Calculated properties

Compound & Case & Method & Remark & ε_xx^∞ (x ⊥ c) & ε_zz^∞ (z ∥ c) \\
\hline
w-Ga0.75Sc0.25N:B with B at 2.08% of cation sites & stress-free, one quasi-random Ga35Sc12BN48 cell & DFT-r2SCAN & the same calculation in r2SCAN+rVV10 missed its lab check & 5.68 & 5.85 \\
wurtzite ZnO with Cd on 4.17% of the cation sites & stress-free, one quasi-random Zn46Cd2O48 cell & DFT (LDA) & the same calculation in r2SCAN+rVV10 missed its lab check & 5.24 & 5.28 \\